Simulation summary

[r2SCAN+rVV10] a 6-atom Ni cluster on Ru(0001), lowest form found, unreacted with the surface (remark: this method missed its lab check; the program warned about an electronic state): energy to remove one atom from the cluster as an isolated adatom = 0.74 eV
[PBEsol] 6-atom Al cluster adsorbed on Si(111) whose top Si atoms each carry one CH3, lowest-lying isomer found, unreacted with the support (remark: the same calculation in r2SCAN+rVV10 missed its lab check; may include a change of the surface itself): energy to remove one atom from the cluster as an isolated adatom = 3.24 eV
[PBEsol] Al_4/GaAs(110) (clean surface), lowest-lying isomer found, unreacted with the support (remark: the same calculation in r2SCAN+rVV10 missed its lab check; may include a change of the surface itself; an atom lies within the surface; the flat form isn't level): energy to remove one atom from the cluster as an isolated adatom = 1.05 eV
[r2SCAN+rVV10] Mo_3 on clean distorted-cubic TaN(100), lowest-lying isomer found, unreacted with the support (remark: this method missed its lab check; rests on an intact structure that is metastable against reacting with the surface; the program warned about an electronic state; the slab's magnetism may be an artefact; a soft, vacancy-free slab, unlike the real crystal): energy to remove one atom from the cluster as an isolated adatom = 1.64 eV
[PBEsol] Rh_6/TiC(100) (clean surface), lowest-lying isomer found, unreacted with the support (remark: the same calculation in r2SCAN+rVV10 missed its lab check; a larger cell may hold a lower, longer shape; rests on an intact structure that is metastable against reacting with the surface): energy to remove one atom from the cluster as an isolated adatom = 1.41 eV, dissociation energy into adsorbed 4-atom and 2-atom clusters = 1.47 eV, dissociation energy into adsorbed 3-atom and 3-atom clusters = 1.78 eV
[RPBE] a 4-atom Ta cluster on bare TaC(100), lowest form found, unreacted with the surface (remark: the same calculation in r2SCAN+rVV10 missed its lab check; rests on an intact structure that is metastable against reacting with the surface): energy to remove one atom from the cluster as an isolated adatom = 3.27 eV
[r2SCAN+rVV10] a 6-atom Mo cluster on bare β-Si3N4(0001), lowest form found, unreacted with the surface (remark: this method missed its lab check; an atom lies within the surface; the surface is metastable, as it has a lower form; the flat form isn't level): energy to remove one atom from the cluster as an isolated adatom = -0.32 eV
[PBEsol] a 6-atom Cu cluster on fluorinated α-Al2O3(0001), with 15.3 bridging F per nm², lowest form found, unreacted with the surface (remark: the same calculation in r2SCAN+rVV10 missed its lab check; the program warned about an electronic state): energy to remove one atom from the cluster as an isolated adatom = 3.14 eV
[r2SCAN+rVV10] a 6-atom Rh cluster on Cu(100), lowest form found, unreacted with the surface (remark: this method missed its lab check; the program warned about an electronic state): energy to remove one atom from the cluster as an isolated adatom = 1.45 eV
[rev-vdW-DF2] W_6/GaN(10-10) (clean surface), lowest-lying isomer found, unreacted with the support (remark: the same calculation in r2SCAN+rVV10 missed its lab check; a larger cell may hold a lower, longer shape; rests on an intact structure that is metastable against reacting with the surface): energy to remove one atom from the cluster as an isolated adatom = 2.27 eV, dissociation energy into adsorbed 4-atom and 2-atom clusters = 3.14 eV
[r2SCAN+rVV10] Cu_4 on clean Ge(100)-p(2×2) with buckled dimers, lowest-lying isomer found, unreacted with the support (remark: this method missed its lab check; an atom lies within the surface; may include a change of the surface itself; includes the cost of raising sunken adatoms to the surface): energy to remove one atom from the cluster as an isolated adatom = 0.50 eV
[RPBE] a 4-atom Rh cluster on bare β-Mo2N(001), lowest form found, unreacted with the surface (remark: the same calculation in r2SCAN+rVV10 missed its lab check; rests on an intact structure that is metastable against reacting with the surface): energy to remove one atom from the cluster as an isolated adatom = 0.21 eV, dissociation energy into adsorbed 2-atom and 2-atom clusters = 1.23 eV
[r2SCAN+rVV10] a 6-atom W cluster on monolayer WS2, lowest form found, unreacted with the surface (remark: this method missed its lab check; rests on an intact structure that is metastable against reacting with the surface): energy to remove one atom from the cluster as an isolated adatom = 5.48 eV, dissociation energy into adsorbed 4-atom and 2-atom clusters = 6.65 eV, dissociation energy into adsorbed 3-atom and 3-atom clusters = 7.88 eV
[PBEsol] 5-atom Ru cluster on bare W-terminated WC(0001), lowest-lying isomer found, unreacted with the support (remark: the same calculation in r2SCAN+rVV10 missed its lab check; a larger cell may hold a lower, longer shape): energy to remove one atom from the cluster as an isolated adatom = 0.80 eV
[PBEsol] 6-atom Sb cluster on bare Ti-terminated TiN(111), lowest-lying isomer found, unreacted with the support (remark: the same calculation in r2SCAN+rVV10 missed its lab check; includes a change of the slab's own moment; a larger cell may hold a lower, longer shape; the slab's magnetism may be an artefact): energy to remove one atom from the cluster as an isolated adatom = -0.08 eV
[rev-vdW-DF2] Ag_5/InP(110) (clean surface), lowest-lying isomer found, unreacted with the support (remark: the same calculation in r2SCAN+rVV10 missed its lab check; an atom lies within the surface; may include a change of the surface itself; rests on an intact structure that is metastable against reacting with the surface; the flat form isn't level): energy to remove one atom from the cluster as an isolated adatom = 0.30 eV